Computed values

formula	symmetry	theory	formation energy [eV per atom]
CdCu2GeO4	No. 15	r2SCAN meta-GGA	-1.17
In2Ni2La	No. 12	DFT (PBEsol)	-0.42